| formula | case | theory | remark | surface binding energy of the solute relative to a substitutional site in bulk Cu, negative for binding, for the site inherited from the cleaved boundary [eV] |
|---|---|---|---|---|
| Zn-doped Cu Σ5 (310)[001] symmetric tilt grain boundary (fcc) | one solute atom per 0.81 nm² | r2SCAN | not checked against measurements | -0.25 |